Simulation summary

RuAl (space group Pm-3m), Zn on Al's site, rich limits set by the pure elements or spontaneous vacancies, ignoring other compounds by PBEsol on r2SCAN geometries (remark: not checked against measurements) -> solution energy (Ru-rich, Zn from bulk Zn) 0.38 eV, solution energy (Al-rich, Zn from bulk Zn) 1.63 eV
orthorhombic antipolar ZrO2 (space group No. 61, Pbca) containing scandium on 6.25% of its cation sites and charge-balancing oxygen vacancies on 1.56% of its O sites, clamped to the polar phase's (111) plane at -3% biaxial strain, in its own lowest orientation, one quasi-random Zr30Sc2O63 cell by r2SCAN+rVV10 (remark: not checked against measurements) -> energy relative to the polar Pca21 film -17.3 meV per formula unit
clean (110) facet of W, reaction HfCl4 → HfCl3* + Cl* at a full inhibitor layer of butanoic acid (bound by nPrCOOH → C4H7O* + O* + ½ H2; 4.0 per nm²), less one molecule per cell,, 1.48 nm² cell by optB88-vdW//r2SCAN+rVV10 (remark: not checked against measurements; the inhibitors move aside, over an unknown barrier) -> reaction energy (from the separated reactants to the adsorbed products) -2.26 eV
CoSi (space group P213), (301) surface, outer planes as cut: Si/Si/Si2/Co at depths of 0.0/0.1/0.3/0.6 Å by optB88-vdW//rev-vdW-DF2 (remark: not checked against measurements) -> surface energy (at mid-range chemical potentials) 2.1 J/m2
reaction of the F⁻ anion with the silicon nitride model compound Si(OH)3-NHSiH3 to break the Si–N bond under aqueous conditions, no further explicit waters, etchant at 1 mol/L, associative path by DLPNO-CCSD(T)/CBS//B3LYP-D4 plus ωB97M-V/SMD solvation (remark: this method missed its lab check; with so few waters the separated reactants lie too high, so the etchant seems too reactive; ωB97M-V's Si-N barriers are far below those from measured etch rates) -> Gibbs energy barrier at 25 °C (largest rise from the reactants or any minimum reached first) 76.0 kJ/mol, log10 of the Eyring rate per bond in s⁻¹ (25 °C, 1 mol/L of etchant) -0.5
tetragonal strontium titanium oxide, vacant Sr site paired with H at an interstitial site, charge 0, spin 1/2, about C1 symmetry, nucleus: O with 2 Ti at 1.88 to 2.09 Å and 2 Sr at 2.67 to 2.68 Å, 2.66 Å from the atom with the most spin by HSE (remark: this charge is never the stable one; some of the distortion may be the host's own) -> net p spin on the atom (in its PAW sphere) 0.064 electrons
the reaction CH3C* → CH2C* + H* on Ir(211) by RPBE//rev-vdW-DF2 (remark: not checked against measurements) -> reaction energy (each species adsorbed separately) -0.04 eV
N-covered Mo(100) at a coverage of 1.3 N atoms/nm², starting from the clean surface, reaction NH3(g) → N(surface) + 3/2 H2(g), 0.79 nm² cell by rev-vdW-DF2//r2SCAN+rVV10 (remark: r2SCAN+rVV10 missed its lab check; r2SCAN+rVV10's magnetism here may be an artefact) -> mean reaction energy (from zero up to this coverage) -1.57 eV